formula & case & theory & remark & result \\
\hline
m-ZrO$_{2}$ ($\bar{1}$01) slab in vacuum (P21/c, 8 cation layers) & surface loading of 3 NH$_{3}$ for every 35 Å² of each face & one-shot HSE06 on r2SCAN+rVV10 orbitals and geometries & not checked against measurements; sensitive to the arrangement of H; the k-mesh can miss a band edge & IP (average of both sides) 5.08 eV \\
slab model of the orthorhombic Pca21 Hf$_{0.5}$Zr$_{0.5}$O$_{2}$ (001) surface (free-standing, 6 cation layers) & polar axis c, Hf and Zr in alternate planes, with 2 × (O added as a peroxide) on each face per 26 Å² cell, faces named by its polarization as cut & one-shot HSE06 on r2SCAN+rVV10 orbitals and geometries & not checked against measurements; the film left that phase as it relaxed, and what it became depends on the search; the k-mesh can miss a band edge & IE (positive polar face) 8.50 eV; E$_{ea}$ (positively polarised face) 3.79 eV \\